- ZnSnP2(100)/InP(100), fit 2: r2SCAN+rVV10 with HSE06 band edges (remark: not checked against measurements) VBO (ZnSnP2 − InP) 0.15 eV
- rhombohedral CoAuGe2 (space group R-3m, #166): r2SCAN with spin–orbit coupling Co orbital moment for magnetization along the a axis 0.022 μ_B
- triclinic CsCr4VSe8 (space group P-1, #2): r2SCAN meta-GGA average Cs Bader charge 0.81 e, average Cr Bader charge 1.25 e, average V Bader charge 1.43 e, average Se Bader charge -0.91 e
- tetragonal Cu2MgO4 (space group I41/a, #88), Cu self-interstitial, atomic chemical potentials pinned by the products of host decomposition: r2SCAN with HSE06 band edges defect formation energy of the +2 charge state for EF at the valence band edge 0.01 eV
- cubic BaZn3Sn4O12 (space group Im-3, #204), Ba on the Zn site, in the growth limit that most favours this defect: r2SCAN with HSE06 band edges defect formation energy of the 0 charge state for EF at the valence band edge 2.19 eV
- hexagonal Pt3In2 (space group P63/mmc, #194), conduction electrons: r2SCAN with spin–orbit coupling (remark: The undoped crystal's own electrons and holes change the coefficient by 10 μV/K or more up to 10²¹ per cm³ at 300 K, up to 10²¹ at 600 K and up to 10²¹ at 900 K, and the second set's often at heavier doping and lower temperature too. Those values, of which some even have their sign reversed, hang on the overlap, and on giving electrons and holes the same relaxation time) 600 K Seebeck coefficient when doped to 1e+19 carriers per cubic centimeter -1 μV/K
- hexagonal Y6FeGa2 (space group P-62m, #189): r2SCAN with spin–orbit coupling magnetocrystalline anisotropy energy per unit volume 0.037 MJ/m³, magnetocrystalline anisotropy energy 0.053 meV per magnetic atom
- trigonal Ge2As2Se5 (space group P-3m1, #164): HSE06 with spin–orbit coupling intrinsic carrier density at 300 K 5.5e+13 per cm³
- monoclinic Cu2HgGeSe2S2 (space group C2, #5): r2SCAN meta-GGA Hg quadrupolar coupling magnitude 92.5 MHz, highest nuclear quadrupole resonance frequency of mercury 46.3 MHz
- tetragonal V2FeRh (space group P4/mmm, #123): r2SCAN with spin–orbit coupling orbital moment of Fe for c-axis magnetisation 0.035 μ_B, Fe orbital moment for magnetization along the a axis 0.033 μ_B
- CrNi3Ir (space group P21/m): r2SCAN meta-GGA Ir quadrupolar coupling magnitude 46.6 MHz, highest nuclear quadrupole resonance frequency of iridium 23.6 MHz
- triclinic Hg2P2O7·2H2O (space group P-1, #2), vacancy on the H sublattice, Wyckoff position 2i (0.42, 0.96, 0.25): r2SCAN with HSE06 band edges number of unpaired electrons (q = +2) 1, number of unpaired electrons (q = +1) 0.00, number of unpaired electrons (q = 0) 1, number of unpaired electrons (q = -1) 0.00